crystal; symmetry; functional; average atomic basin volume of barium from Bader analysis [Å3]; average atomic basin volume of silver from Bader analysis [Å3]; average atomic basin volume of aluminum from Bader analysis [Å3]; average atomic basin volume of germanium from Bader analysis [Å3]
Ba2AgAl4Ge3; P-4m2; r²SCAN; 26.2; 27.2; 13.5; 31.8